## In2Al2PAs3 (Cm), (010) surface, 6.2 Å film
PBEsol results
average nearest-neighbour interatomic distance: 2.454 angstrom
film thickness t from the outermost nuclear positions: 4.779 angstrom
shortest nearest-neighbor distance: 2.366 angstrom

## cubic argentous oxide (Pn-3m), (111) surface, d_slab = 10.9 Å
HSE06 results
electron affinity: 4.30 eV

## AlInP2 (P3m1), (11-20) surface, d_slab = 6.0 Å
PBEsol results
surface formation energy: 0.77 J/m^2

## TaP (P-6m2), under -1.2% of biaxial strain in the (0001) plane
PBE results
D(E) averaged from about 0.4 eV below to about 0.4 eV above EF: 0.172 states/eV per atom